Q: What does PBEsol+DMFT at 600 K with a fixed double counting, paramagnetic give for Heusler TiFe2Sb (double counting: fixed, bands: pbesol, kelvin: 600)?
A: The DMFT gap in the paramagnetic phase is 0.0 eV, the m*/m_band (DMFT) is 2.62, the γ per formula unit (DMFT) is 55.3 mJ/(mol K²), the largest dynamically screened local magnetic moment along a single axis in the paramagnetic phase (DMFT) is 0.80 μB and the largest instantaneous local magnetic moment along one axis from DMFT is 1.81 μB.

Q: What does r²SCAN give for BiPt2Sc5 [No. 140]?
A: The heat of formation is -0.96 eV atom⁻¹.

Task: estimate the r2SCAN+rVV10 result for Au6AlP3 [P-4m2].
Answer: calculated band-gap energy 0.00 eV

Q: What does r2SCAN+U give for Mo2SnZnO6 [No. 146]?
A: The volume per atom is 11.9 A^3/atom.

Task: estimate the HSE06 result for Cu2SiO4 [No. 121].
Answer: calculated smallest direct band-gap energy Eg,dir 3.64 eV

Q: What does r2SCAN+U give for V2Bi2O7 [No. 9]?
A: The mass per unit volume is 7.43 g/cm3 and the formation energy with respect to competing phases is 47 meV/atom.

Q: What does r2SCAN+U give for Ta10Cu9F60 [No. 2]?
A: The mass per unit volume is 5.20 g/cm3, the formation energy with respect to competing phases is 20 meV/atom and the total density of states (TDOS) at EF is 0.25 per eV per atom.

Q: What does r2SCAN+rVV10 give for PtSeO5 [No. 2]?
A: The calculated smallest direct band-gap energy Eg,dir is 0.66 eV.

Task: estimate the r2SCAN+U result for Li5Fe3O8 [C2/m].
Answer: calculated smallest direct band-gap energy Eg,dir 0.48 eV

Task: estimate the PBEsol result for Ti4Co2N3 [No. 123].
Answer: bulk modulus B 262 GPa

Task: estimate the r²SCAN result for PbMg2O4 [Imma].
Answer: heat of formation -2.09 eV atom⁻¹

Q: What does r2SCAN+rVV10 give for PdCo4 [No. 87]?
A: The magnetic moment is 1.57 Bohr magnetons per atom.

Task: estimate the r2SCAN+U result for NiIrSbO6 [P42nm].
Answer: bulk modulus B 215 GPa

Task: estimate the r2SCAN+U result for ZnB2O4 (zinc metaborate) [No. 148] (non-spin-polarized).
Answer: mass per unit volume 4.25 g/cm3
In the lab, ZnB2O4 (phase not stated) shows a density of 4.2 g/cm³ (single crystal).

Q: What does r2SCAN+U give for OsCr2CsO6 [No. 193]?
A: The volume per atom is 16.7 A^3/atom.

Task: estimate the r²SCAN result for Ta2B (ditantalum boride) [No. 140] (non-spin-polarized).
Answer: mass per unit volume 15.20 g/cm3, cohesive energy 7.95 eV atom⁻¹ and total density of states (TDOS) at EF 0.439 per eV per atom
As measured, Ta2B (C16, tetragonal, I4/mcm) has a density of 15.18 g/cm³ (calculated from the unit cell).